Computed values

formula & space group & system & theory & remark & result \\
\hline
MoMnGaC(112̄0) surface & #164 & 4.4 Å film & PBEsol+DMFT & - & largest long-lived d-shell local moment in the paramagnetic state 3.109 μ_B; largest equal-time local magnetic moment of any d shell 3.364 μ_B \\
EuB₃O₆ & #15 & neutral B vacancy (4-fold site), 40-atom cell & HSE03 & - & total magnetic moment per cell 21 μ_B; largest local magnetic moment (spin contribution) 5.990 μ_B \\
TiSnPt₂Se₈ & #8 & freestanding sheet, 1 layer & mBEEF & - & calculated smallest valence-to-conduction band gap at the same k-point 0.804 eV \\
Ti₆Ge₂Si & #157 & Sb substituting for Si, 1 in 6 & r2SCAN+SOC & - & energy of substitution 1.4 eV \\
Rb2LiIrH6 & P-3m1 & - & r²SCAN & - & V/N 15 Å3/atom \\
TiAl₈ & #139 & - & PBEsol & - & N(E) within ~0.2 eV of EF 0.561 states/eV per atom; G_VRH 20.32 GPa; Young's modulus E in the Hill approximation 56.80 GPa; elastic modulus C11 111.1 GPa; elastic modulus C12 91.38 GPa; elastic modulus C13 70.85 GPa \\
HgZn₄S₂Te₃(112̄0) surface & #160 & 8.3 Å film & r2SCAN+rVV10 & - & E_surf 0.3 J/m2 \\
Ta₂RuN₃ & #189 & - & PET-OMAD-S (machine-learned potential) & - & lowest ω_opt(Γ) (< 0 if imaginary) 74.48 1/cm \\
Ba₂CdB₂O₆ & - & (100) thin film, about 8 Å thick, with Ca for the outermost Ba & HSE12s & - & calculated smallest valence-to-conduction band gap at the same k-point 4.325 eV \\
Mg5Pd4Sn & P4/mmm & - & r2SCAN+D3(BJ)-ATM & doubtful: it includes the strain energy of another functional's geometry & E_f -0.6 eV atom⁻¹ \\
CoCuO3 & R-3 & - & PBEsol & - & elastic modulus C33 279.6 GPa; elastic modulus C44 42.25 GPa; Poisson's ratio νH in the Hill approximation 0.377; vL (polycrystal) 6.889 km s⁻¹; transverse acoustic velocity vT in polycrystalline form 3.064 km s⁻¹; Debye temperature derived from elastic moduli 496.2 K \\
wurtzite BP & P63mc & Pd substituting for B, 1 in 36 & r²SCAN & - & lattice constant a 3.200 Å; c-axis length 5.349 Å; avg. dopant–NN distance (4 neighbors) 2.216 Å; change in cell volume per atom 1.583 % \\
BeZn₂Te₃(112̄0) surface & #156 & 4.2 Å film & r²SCAN & - & IP 5.7 eV \\
CsRbMgCrH₆ & #156 & - & r²SCAN & - & transverse acoustic velocity vT in polycrystalline form 2.019 km s⁻¹; Debye temperature derived from elastic moduli 260.3 K \\
RbKBrI & #123 & neutral Rb vacancy, 32-atom cell & r²SCAN & doubtful: the moment doesn't fit the electron count, so bands are partly filled on this k-mesh & calculated largest energy gap near the Fermi level 4.808 eV; calculated HOMO-LUMO energy gap ΔEHL 0.000 eV \\
LaCuAl₃ & #42 & - & PBEsol & - & V/N 19 Å3/atom \\
InAl2B2As5 & R3m & (11-20) surface, 7.6 Å film & HSE06 & doubtful: it includes the strain energy of another functional's geometry & E_surf 0.4 J/m2 \\
beta-Sr2SiO4 & P21/c & Hf substituting for Sr (8-fold site), 1 in 8 & HSE06 & - & calculated largest energy gap near the Fermi level 4.747 eV; calculated HOMO-LUMO energy gap ΔEHL 1.089 eV; total magnetic moment per cell 2 μ_B \\
Li₂TlAlSe₄ & #82 & neutral Al vacancy, 40-atom cell & r2SCAN0 & - & calculated HOMO-LUMO energy gap ΔEHL 2.020 eV; total magnetic moment per cell 1 μ_B; largest local magnetic moment (spin contribution) 0.326 μ_B \\
La₃Pt₂Ge₄ & #12 & Lu substituting for La (site 2 of 2), 11.1% Lu & r²SCAN & - & N(E) within ~0.4 eV of EF 0.473 states/eV per atom \\
Pb2SSe & P4/nmm & neutral Se vacancy, 32-atom cell, from the pure elements & PET-OMat-S (machine-learned potential) & - & energy of formation 2.1 eV \\
SrAg₂Zn(112̄0) surface & #160 & 9.1 Å film & r2SCAN+rVV10 & - & N(E) within ~0.2 eV of EF 0.405 states/eV per atom \\
V₂Pt₃Se₅Te₅ & #1 & neutral Pt vacancy (site 1 of 3), 30-atom cell, from the pure elements & MACE-MPA-0 (machine-learned potential) & doubtful: it includes the strain energy of another functional's geometry & energy of formation 1.6 eV \\
AcLaS₄(010) surface & #8 & 5.2 Å film & SCAN & doubtful: it includes the strain energy of another functional's geometry & E_surf 0.6 J/m2 \\